[PET-OMat-S (machine-learned potential)] La3CuTiSe7 (P63) (remark: without LO-TO splitting): highest phonon wavenumber at q = 0 (without LO–TO splitting) = 338 1/cm